Computed values

CaAuInO4 [#15] by DFT-r2SCAN => density 6.47 g/cm³, cohesive energy 4.31 eV/atom